tetragonal Zr3Ge2 (P4/mbm)
functional: DFT-r2SCAN
formation enthalpy: -0.89 eV/atom

monoclinic Sc5O6 (C2/m)
functional: DFT-r2SCAN
resistivity ρ at 300 K: 21.5 μΩ-cm

BaSn3O4 (P-62c)
functional: r2SCAN+rVV10
formation enthalpy: -1.92 eV/atom

Sc2SeS2 (Immm)
functional: AMSET without the carriers' screening of phonons (r2SCAN's bands fitted to HSE06's, with spin-orbit coupling)
Fröhlich scattering fraction for electrons in the impurity-free crystal at 600 K: 97 %
ratio of the maximum n-type power factor along the best axis to the worst-axis power factor at the same carrier concentration (AMSET, 600 K): 1.6
(S²σ)_max along the best-performing axis (n-type, T = 600 K, AMSET): 19.8 μW/(cm K²)
σ (AMSET, n_e = 10¹⁹ cm⁻³, T = 600 K): 27 S/cm
electron mobility at n = 10¹⁹ cm⁻³ and 600 K (AMSET): 17 cm²/Vs

monoclinic Ga2Ge2O7 (P21/c)
functional: DFT-r2SCAN
compression modulus: 118 GPa

monoclinic FeO (C2/c)
functional: PBEsol+DMFT at 600 K with no U on the anions
photon energy at α = 5 × 10⁴ cm⁻¹ for an insulator in DMFT: 3.3 eV
absorption coefficient at a wavelength of 633 nm from dynamical mean-field theory: 0.3 per μm
reflectivity at 633 nm (DMFT): 14 %
paramagnetic band gap in the DMFT optical calculation: 1.2 eV
DMFT solar absorptance of a 200 nm film: 10.9 %

orthorhombic BaPd2Sn (Pmmn)
functional: DFT-r2SCAN
average volume per atom: 26.1 A^3/atom

MoSi2-type Hf2Cu (I4/mmm), (100) surface
functional: DFT-r2SCAN
surface energy: 2.25 J/m2